Simulation summary

TiTaRe2Mo2 (space group No. 6), 2/2 superlattice by TM (remark: doubtful: it includes the strain energy of another functional's geometry) => formation energy from the elements -0.04 eV/atom